We ran DFT-PBEsol on O substituting for N (site 2 of 2) in beta-Si3N4 (P63/m) (12.5% O) and found that its calculated width of the largest electronic gap close to EF is 3.675 eV and its calculated electronic gap between occupied and empty levels is 0.000 eV. Measurements on undoped Si3N4 (amorphous) find a band gap of 5.0 eV (approximate value).